Simulation summary

r²SCAN gives neutral Mn on the Zn site in MnZn in Pm-3m, #221 (32-atom cell, Mn-rich growth conditions) (remark: doubtful: it includes the strain energy of another functional's geometry) a defect formation energy of 0.4 eV.
GGA-PBE predicts that a neutral Ge vacancy in GeSiO4 in P-421m (24-atom cell, from the pure elements) (remark: doubtful: it includes the strain energy of another functional's geometry) has a defect formation energy of 10.3 eV.